Computed values

the gas-phase abstraction Pt(CH3)2(CO)2 + CH3 → Pt(CH2)(CH3)(CO)2 + CH4; ωB97M-V//ωB97X-D3(BJ) (remark: this method missed its lab check on activation energies); activation enthalpy at 298 K (from separated reactants, doublet path) 46.7 kJ/mol